Computed values

MACE-MPA-0 (machine-learned potential) run on Zn5S3SeTe (space group #160), -1.2% (0001) biaxial strain finished: volume per atom = 22.3 Å³/atom